First-principles data

formula; system; theory; remark; surface excess stress parallel to the cell edge of length 7.22 Å (positive values indicate tension) [N/m]; tension-positive surface stress at right angles to the cell's 7.22 Å side [N/m]; magnitude of the surface shear stress along the 7.22 Å cell edge [N/m]
Pbcn ZrO₂ (111) slab in vacuum (5 cation layers); indexed on a 5.0 × 5.6 × 5.2 Å cell, with 1 HF taken up on each face per 48 Å² cell; r²SCAN+rVV10; "not checked against measurements; the Pbcn crystal isn't quite a minimum; it may have no barrier to the lower form; only metastable"; 4.05; 3.23; 1.35